According to DFT (r2SCAN), YAgW2O8 (space group C2/m) has an E(VB) − E(VB−1) of 0.07 eV. At the DFT (r2SCAN) level, Sc5Au2Si2 (space group Cmce) shows a principal EFG component Vzz at the Si site of 2.18 ×10²¹ V/m² and an asymmetry parameter of the electric field gradient at Si of 0.45.